{"compound": "TiVMo2O6", "space_group": "#146", "system": "(0001) plane strained biaxially by +2.4%", "method": "r²SCAN+D3(BJ)-ATM", "remark": "doubtful: the cells may be in different spin or electronic states, so their differences needn't come from the stated change", "density of states within about 0.2 eV of the Fermi level [states/eV per atom]": 0.334, "spin polarisation near the Fermi level [%]": 69.65, "largest spin moment on one atom [μB]": 1.486, "energy relative to the unstrained cell [meV/atom]": 50.70, "mean in-plane stress, positive in tension [GPa]": 1.292}
{"compound": "CoAl3", "space_group": "#63", "method": "r²SCAN+rVV10", "density of states within about 0.2 eV of the Fermi level [states/eV per atom]": 0.421}
{"compound": "Sr3CuAg2As3", "space_group": "#155", "system": "(10-10) plane strained biaxially by -1%", "method": "PBEsol+D3(BJ)", "density of states within about 0.2 eV of the Fermi level [states/eV per atom]": 0.185}
{"compound": "LaYGa2", "space_group": "Amm2", "method": "WC", "density of states within about 0.2 eV of the Fermi level [states/eV per atom]": 0.793, "mean Fermi velocity [10⁵ m/s]": 2.373}
{"compound": "NiMoP2", "space_group": "#194", "method": "DFT (LDA)", "density of states within about 0.2 eV of the Fermi level [states/eV per atom]": 0.278}
{"compound": "WTiNb2C4", "space_group": "#25", "method": "DFT-r2SCAN", "density of states within about 0.2 eV of the Fermi level [states/eV per atom]": 0.491}
{"compound": "AgSn2", "space_group": "#140", "method": "DFT-HSE06", "density of states within about 0.2 eV of the Fermi level [states/eV per atom]": 0.394}
{"compound": "SrAgSi", "space_group": "P63/mmc", "method": "optPBE-vdW", "density of states within about 0.2 eV of the Fermi level [states/eV per atom]": 0.936}
{"compound": "MnFe2", "space_group": "Cmcm", "system": "-1.2% biaxial strain in the (100) plane", "method": "DFT-HSE06", "density of states within about 0.2 eV of the Fermi level [states/eV per atom]": 0.719, "energy relative to the unstrained cell [meV/atom]": 6.402, "mean in-plane stress, positive in tension [GPa]": -8.596}
{"compound": "Mg2Y2HgAu3", "space_group": "#107", "method": "HSE12s", "density of states within about 0.2 eV of the Fermi level [states/eV per atom]": 0.391}
{"compound": "Cu3Au-type VIr3", "method": "r²SCAN+SOC", "density of states within about 0.2 eV of the Fermi level [states/eV per atom]": 0.497}
{"compound": "TaNbWMo", "space_group": "#139", "system": "-1.5% biaxial strain in (001), no Poisson relaxation", "method": "r²SCAN+SOC", "density of states within about 0.2 eV of the Fermi level [states/eV per atom]": 0.587, "energy relative to the unstrained cell [meV/atom]": 13.53, "mean in-plane stress, positive in tension [GPa]": -8.966}
{"compound": "LaZn3Ga", "space_group": "#107", "method": "DFT-PBEsol", "density of states within about 0.2 eV of the Fermi level [states/eV per atom]": 0.407, "shear modulus (Hill average) [GPa]": 47.16, "Young's modulus (Hill average) [GPa]": 118.6, "elastic constant C11 [GPa]": 153.2, "elastic constant C12 [GPa]": 30.52, "elastic constant C13 [GPa]": 61.62}
{"compound": "TiPtAuCu", "space_group": "I-4m2", "method": "MS2", "density of states within about 0.2 eV of the Fermi level [states/eV per atom]": 0.600, "mean Fermi velocity [10⁵ m/s]": 1.801}
{"compound": "LaPdZn2Al", "space_group": "Imm2", "method": "DFT-PBEsol", "density of states within about 0.2 eV of the Fermi level [states/eV per atom]": 0.678, "shear modulus (Hill average) [GPa]": 21.34, "Young's modulus (Hill average) [GPa]": 59.21, "Poisson's ratio (Hill average)": 0.388, "longitudinal speed of sound in a polycrystal [km/s]": 4.082, "transverse speed of sound in a polycrystal [km/s]": 1.748}
{"compound": "VWIrPt", "space_group": "#47", "method": "DFT (LDA)", "density of states within about 0.2 eV of the Fermi level [states/eV per atom]": 0.530, "mean Fermi velocity [10⁵ m/s]": 5.787}